Computed values

Q: What does r2SCAN meta-GGA give for a V_O^{0} center in rosiaite-type CoGeTeO6?
A: The vacancy-induced change in total magnetic moment is 0.00 μB.

Task: estimate the BEEF-vdW result for CrMnSi2 [P2_1].
Answer: magnetic moment per atom 0.58 μB per atom

Task: estimate the r2SCAN meta-GGA result for Rb6Ta5V5O28 [Pm].
Answer: ρ_calc 5.73 g/cm3, signed distance to the hull of all other phases (positive above) 21 meV per atom and E_coh 6.09 eV atom⁻¹

Q: What does r2SCAN meta-GGA give for Cu5Si2S7 [Cc]?
A: The modulus of rigidity (G) is 35 GPa and the modulus of elasticity is 93 GPa.

Q: What does r2SCAN meta-GGA give for Ga5V4O16(PO4)·H2O [P1]?
A: The self-trapping energy for holes is 1.52 eV, the hole polaron level above the VBM is 2.82 eV and the O-site self-trapped hole (STH) level above the valence band edge is 2.82 eV.

Q: What does r2SCAN+rVV10 give for Rb2KMg2F7 [I4/mmm]?
A: The cell volume per atom is 14.4 Å³ per atom.

Task: estimate the r2SCAN+rVV10 result for Sr3GeO [Pnma].
Answer: modulus of rigidity (G) 37 GPa and modulus of elasticity 89 GPa

Q: What does a learned potential, on a structure that the potential relaxed and DFT didn't give for AuSe2 [P-3m1]?
A: The MLIP-relaxed volume (no DFT relaxation) is 20.14 Å³ per atom, the MLFF formation energy E_form of the MLFF-optimised structure without DFT re-optimisation is 0.075 eV atom⁻¹ and the MLIP energy above competing phases (MLIP-relaxed structure, no DFT relaxation) is 86 meV per atom.